We ran transition-state theory on HSE06-D3(BJ)//r2SCAN+rVV10 on the etch step (*Si)SiH3 + *Ge-H → *Si + *Ge + SiH4(g) (SiH4 leaving, with a neighbour's H; once the site has reacted with 2 H2) on (2×1) Si0.5Ge0.5(100) with one hydrogen atom chemisorbed on each atom of the surface dimers (Si site with initial bond lengths Si–H 1.48, 1.48, 1.49 Å and Si–Si 2.35 Å, 2.35 Å bond cleaved, 1.22 nm² cell) (remark: r2SCAN+rVV10 missed its lab check on barriers; one random arrangement of the alloy) and found that its log₁₀ k at 25 °C (barrier crossing, k in s⁻¹) is -14.4, its log₁₀ k at 250 °C (barrier crossing, k in s⁻¹) is -2.0 and its log₁₀ k at 600 °C (barrier crossing, k in s⁻¹) is 4.7.
We ran transition-state theory on rev-vdW-DF2//r2SCAN+rVV10 on the reaction Si2H6(g) → Si2H5* + H* (dissociative adsorption) at two neighbouring top atoms (bare Si and bare Si) on otherwise H-passivated Si(111) surface (lateral cell area of 1.15 nm²) (remark: r2SCAN+rVV10 missed its lab check on barriers; the saddle may be that of another motion) and found that its log k (base 10, s⁻¹) referenced to the adsorbed state, T = 1000 °C is 11.6.
When the reaction O-H* + (O)2WCl3* → (O)3WCl2* + HCl (later ligand exchange; following O-H* + WCl5 → O-WCl4* + HCl and then O-H* + O-WCl4* → (O)2WCl3* + HCl; the grafted W is bonded to two O of the surface) on a-SiO2 surface, OH coverage 4.1 nm⁻² (lateral cell area of 1.45 nm²) is calculated with transition-state theory on HSE06-D3(BJ)//r2SCAN+rVV10 with a ωB97M-V cluster correction (remark: r2SCAN+rVV10 missed its lab check on barriers; may be largely strain; one patch of a glass that a learned potential made), the log10 k (k in s⁻¹) at 100 °C is -3.9, the log10 k (k in s⁻¹) at 200 °C is -0.5, the log10 k (k in s⁻¹) at 300 °C is 1.7 and the log10 k (k in s⁻¹) at 400 °C is 3.3.
We ran transition-state theory on HSE06-D3(BJ)//r2SCAN+rVV10 on the reaction O-ZnEt* + O3 → O-Zn(OOOEt)* (oxidant's insertion; following O-H* + ZnEt2 → O-ZnEt* + C2H6; the grafted Zn is bonded to one O and one OH of the surface) on hydroxylated wurtzite ZnO(0001), with 5.6 bridging OH per nm² (1.08 nm² cell) (remark: not checked against measurements; an electron probably moves on adsorption; its electronic state is in doubt; one determinant describes ozone poorly; the polar slab has an unscreened field; the surface has already gained unpaired spins) and found that its log k (base 10, s⁻¹) referenced to the adsorbed state, T = 100 °C is 11.8.
When the reaction O-H* + O-HfI3* → (O)2HfI2* + HI (later ligand exchange; following O-H* + HfI4 → O-HfI3* + HI; the grafted Hf is bonded to two O and one OH of the surface) on hydroxylated monoclinic HfO2(-111), with 2.3 terminal OH and 2.3 bridging OH per nm² (1.31 nm² cell) is calculated with transition-state theory on RPBE//r2SCAN+rVV10 (remark: r2SCAN+rVV10 missed its lab check on barriers; the products lie above the transition state), the log10 k (k in s⁻¹) at 100 °C is 0.6, the log10 k (k in s⁻¹) at 200 °C is 3.3, the log10 k (k in s⁻¹) at 300 °C is 5.0 and the log10 k (k in s⁻¹) at 400 °C is 6.3.
We ran transition-state theory on ωB97M-V//r2SCAN+rVV10 on the reaction H* + H* → H2(g) (recombinative desorption) at two bonded surface atoms (Ga-H and N-H) on otherwise clean GaN(10-10) surface (lateral cell area of 1.32 nm²) (remark: r2SCAN+rVV10 missed its lab check on barriers) and found that its log10 k (k in s⁻¹) at 700 °C is 0.1, its log10 k (k in s⁻¹) at 900 °C is 2.4 and its log10 k (k in s⁻¹) at 1100 °C is 4.0.
We ran transition-state theory on rev-vdW-DF2//r2SCAN+rVV10 on the reaction H* + H* → H2(g) (recombinative desorption) at the two atoms of one dimer (Si-H and Si-H) on otherwise clean 2×1-reconstructed Si(001) with one Sn atom at the closest like top site that shares no bond with the site (lateral cell area of 2.36 nm²) (remark: r2SCAN+rVV10 missed its lab check on barriers) and found that its log10 k (k in s⁻¹) at 400 °C is -3.2, its log10 k (k in s⁻¹) at 600 °C is 0.6, its log10 k (k in s⁻¹) at 800 °C is 3.0 and its log10 k (k in s⁻¹) at 1000 °C is 4.7.
We ran transition-state theory on rev-vdW-DF2//r2SCAN+rVV10 on the reaction NH2* + H2S → SH* + NH3 (surface group's replacement) on β-Si3N4(10-10) with 4.5 NH2 and 4.5 NH per nm² (1.32 nm² cell) (remark: not checked against measurements) and found that its lg(k/s⁻¹), intermediate → TS, at 300 °C is 3.6 and its lg(k/s⁻¹), intermediate → TS, at 400 °C is 4.9.
When the reaction H* + H* → H2(g) (recombinative desorption) at the two atoms of one dimer (Si-H and Si-H) on otherwise clean 2×1-reconstructed Si(001) with one C atom at the closest like top site that shares no bond with the site (lateral cell area of 2.36 nm²) is calculated with transition-state theory on r2SCAN+rVV10 (remark: this method missed its lab check on barriers), the log10 k (k in s⁻¹) at 400 °C is -4.5, the log10 k (k in s⁻¹) at 600 °C is -0.3, the log10 k (k in s⁻¹) at 800 °C is 2.3 and the log10 k (k in s⁻¹) at 1000 °C is 4.0.
When the reaction O-H* + SnMe4 → O-SnMe3* + CH4 (first ligand exchange) on amorphous InGaZnO4 with 6.9 × 10¹⁴ OH groups/cm² (lateral cell size 1.16 nm²) is calculated with transition-state theory on r2SCAN+rVV10 (remark: this method missed its lab check on barriers; one patch of a glass that a learned potential made), the decadic logarithm of the unimolecular rate constant (s⁻¹) for reaction of the adsorbed complex at 100 °C is -1.2, the decadic logarithm of the unimolecular rate constant (s⁻¹) for reaction of the adsorbed complex at 200 °C is 1.7, the decadic logarithm of the unimolecular rate constant (s⁻¹) for reaction of the adsorbed complex at 300 °C is 3.6 and the decadic logarithm of the unimolecular rate constant (s⁻¹) for reaction of the adsorbed complex at 400 °C is 4.9.